Simulation summary

SrPdSn in Pnma by r²SCAN -> absolute value of eQV_zz/h at the palladium nucleus 126 MHz, highest NQR transition frequency for Pd 37.6 MHz, principal EFG component Vzz at the Sn site -9.84 ×10²¹ V/m², EFG asymmetry parameter η at the Sn site 0.79
Cs2Bi2Al2O7 in P-3m1, trigonal by r²SCAN -> absolute value of eQV_zz/h at the bismuth nucleus 515 MHz, highest NQR transition frequency for Bi 85.8 MHz, principal EFG component Vzz at the Al site -0.34 ×10²¹ V/m², EFG asymmetry parameter η at the Al site 0.00, absolute value of eQV_zz/h at the aluminum nucleus 1.22 MHz, highest NQR transition frequency for Al 0.365 MHz
BaScSe3 in C2/m, monoclinic by r2SCAN+rVV10 -> absolute value of eQV_zz/h at the scandium nucleus 14.9 MHz, highest NQR transition frequency for Sc 3.11 MHz
CsTl2BiI6 in R3, rhombohedral by r2SCAN+rVV10 -> absolute value of eQV_zz/h at the bismuth nucleus 14.0 MHz, highest NQR transition frequency for Bi 2.34 MHz
Cs2Pr2ZrSe6 in C2/m, monoclinic by r2SCAN+rVV10 -> absolute value of eQV_zz/h at the zirconium nucleus 3.72 MHz, highest NQR transition frequency for Zr 1.00 MHz
CsK2AgCl4 in Cmcm, orthorhombic by r2SCAN+rVV10 -> absolute value of eQV_zz/h at the potassium nucleus 0.985 MHz, highest NQR transition frequency for K 0.499 MHz, principal EFG component Vzz at the Ag site -0.23 ×10²¹ V/m², EFG asymmetry parameter η at the Ag site 0.42
Mg2InGa in P4/mmm by r²SCAN -> absolute value of eQV_zz/h at the indium nucleus 48.4 MHz, highest NQR transition frequency for In 8.06 MHz, principal EFG component Vzz at the Ga site -3.65 ×10²¹ V/m², EFG asymmetry parameter η at the Ga site 0.00, absolute value of eQV_zz/h at the gallium nucleus 15.1 MHz, highest NQR transition frequency for Ga 7.54 MHz
LaRh5Ge2 in Immm, orthorhombic by r²SCAN -> absolute value of eQV_zz/h at the germanium nucleus 34.6 MHz, highest NQR transition frequency for Ge 5.68 MHz
CaSc2Pd4Ge4 in Immm, orthorhombic by r²SCAN -> absolute value of eQV_zz/h at the scandium nucleus 4.96 MHz, highest NQR transition frequency for Sc 0.953 MHz, principal EFG component Vzz at the Pd site -3.58 ×10²¹ V/m², EFG asymmetry parameter η at the Pd site 0.06, absolute value of eQV_zz/h at the palladium nucleus 57.1 MHz, highest NQR transition frequency for Pd 17.1 MHz
Sc6NiRu2 in Fmmm, orthorhombic by r²SCAN -> absolute value of eQV_zz/h at the ruthenium nucleus 40.4 MHz, highest NQR transition frequency for Ru 12.1 MHz
Zr2NbIn in P4/mmm, tetragonal by r²SCAN -> absolute value of eQV_zz/h at the niobium nucleus 22.9 MHz, highest NQR transition frequency for Nb 3.82 MHz, principal EFG component Vzz at the In site -1.72 ×10²¹ V/m², EFG asymmetry parameter η at the In site 0.09, absolute value of eQV_zz/h at the indium nucleus 32.0 MHz, highest NQR transition frequency for In 5.34 MHz
Eu4Bi3 in I-43d, cubic by r2SCAN+rVV10 -> absolute value of eQV_zz/h at the bismuth nucleus 144 MHz, highest NQR transition frequency for Bi 23.9 MHz
HfAsH in P-6m2, hexagonal by r²SCAN -> absolute value of eQV_zz/h at the arsenic nucleus 14.3 MHz, highest NQR transition frequency for As 7.13 MHz, principal EFG component Vzz at the H site -0.64 ×10²¹ V/m², EFG asymmetry parameter η at the H site 0.00, absolute value of eQV_zz/h at the hydrogen nucleus 0.044 MHz, highest NQR transition frequency for H 0.033 MHz
Ti2NbGa3 in Cmmm, orthorhombic by r²SCAN -> absolute value of eQV_zz/h at the niobium nucleus 35.3 MHz, highest NQR transition frequency for Nb 5.88 MHz
SrCeEuNbO6 in P-1 by r2SCAN+U -> absolute value of eQV_zz/h at the europium nucleus 276 MHz, highest NQR transition frequency for Eu 79.0 MHz
Rb2GeOSe2 in C2/m, monoclinic by r2SCAN+rVV10 -> absolute value of eQV_zz/h at the oxygen nucleus 5.87 MHz, highest NQR transition frequency for O 1.59 MHz
Ag5ZnSb in P4/mmm by r²SCAN -> absolute value of eQV_zz/h at the antimony nucleus 67.5 MHz, highest NQR transition frequency for Sb 20.2 MHz
RbLaHg2Br8 in P-1, triclinic by r2SCAN+rVV10 -> absolute value of eQV_zz/h at the lanthanum nucleus 31.0 MHz, highest NQR transition frequency for La 6.51 MHz
Hf2Ti2N3 in C2/m, monoclinic by r²SCAN -> absolute value of eQV_zz/h at the titanium nucleus 18.7 MHz, highest NQR transition frequency for Ti 3.90 MHz
ZrZnAl4 in Cmmm, orthorhombic by r²SCAN -> absolute value of eQV_zz/h at the zinc nucleus 16.5 MHz, highest NQR transition frequency for Zn 4.94 MHz
SrHf(PO4)2 in C2/m, monoclinic by r²SCAN -> absolute value of eQV_zz/h at the hafnium nucleus 1582 MHz, highest NQR transition frequency for Hf 334 MHz, principal EFG component Vzz at the P site -3.21 ×10²¹ V/m², EFG asymmetry parameter η at the P site 0.01
BiPt2O4 in I41/a by r²SCAN -> absolute value of eQV_zz/h at the oxygen nucleus 4.18 MHz, highest NQR transition frequency for O 1.15 MHz
C8HN4O2Rb in P21/c by r2SCAN+rVV10 -> absolute value of eQV_zz/h at the hydrogen nucleus 0.232 MHz, highest NQR transition frequency for H 0.182 MHz
Rb2ZnPt2O6 in C2/m, monoclinic by r²SCAN -> absolute value of eQV_zz/h at the zinc nucleus 15.1 MHz, highest NQR transition frequency for Zn 4.51 MHz
Mg3Pd2Cu in Cmmm, orthorhombic by r²SCAN -> absolute value of eQV_zz/h at the copper nucleus 3.93 MHz, highest NQR transition frequency for Cu 1.99 MHz
Ba2AgCuS2F2 in P-4m2 by r²SCAN -> absolute value of eQV_zz/h at the sulfur nucleus 1.63 MHz, highest NQR transition frequency for S 0.872 MHz
Y3Rh9Sn3B2 in P-62m, hexagonal by r²SCAN -> absolute value of eQV_zz/h at the boron nucleus 0.532 MHz, highest NQR transition frequency for B 0.266 MHz
MgAlB4 in Immm, orthorhombic by r²SCAN -> absolute value of eQV_zz/h at the aluminum nucleus 1.98 MHz, highest NQR transition frequency for Al 0.534 MHz, principal EFG component Vzz at the B site 1.50 ×10²¹ V/m², EFG asymmetry parameter η at the B site 0.07, absolute value of eQV_zz/h at the boron nucleus 1.47 MHz, highest NQR transition frequency for B 0.737 MHz
MgVO3 in Cmcm by r2SCAN+U -> absolute value of eQV_zz/h at the vanadium nucleus 9.82 MHz, highest NQR transition frequency for V 2.10 MHz
Sr2CaAg4Zn3 in P-4m2, tetragonal by r²SCAN -> absolute value of eQV_zz/h at the calcium nucleus 1.46 MHz, highest NQR transition frequency for Ca 0.313 MHz
KBeVTe3 in P21/m, monoclinic by r2SCAN+rVV10 -> absolute value of eQV_zz/h at the beryllium nucleus 0.215 MHz, highest NQR transition frequency for Be 0.108 MHz, principal EFG component Vzz at the V site 3.96 ×10²¹ V/m², EFG asymmetry parameter η at the V site 0.31, absolute value of eQV_zz/h at the vanadium nucleus 4.97 MHz, highest NQR transition frequency for V 1.06 MHz
Na2PSe2S in C2/m by r2SCAN+rVV10 -> absolute value of eQV_zz/h at the sulfur nucleus 32.9 MHz, highest NQR transition frequency for S 16.5 MHz